Al3Ga2In2Sb7 in Cm, monoclinic, neutral In vacancy (site 1 of 2), periodic cell with 42 atoms / PBEsol (remark: doubtful: it relaxed to a cell whose proportions differ from the given one's by over 8%) / computed E_gap (HOMO-LUMO): 0.000 eV
FeRuPbSrO6 in F-43m, cubic / PBE (remark: doubtful) / net spin moment: 0.69 μB per atom
GeSiO4 in Cmmm, (010) surface, 12.3 Å film / HSE06@PBE / computed lowest direct bandgap: 4.273 eV
CuScSTe in Pmm2, orthorhombic, Ti substitutional on Sc, 1 out of 8 / PBEsol / ΔE_sub: 1.37 eV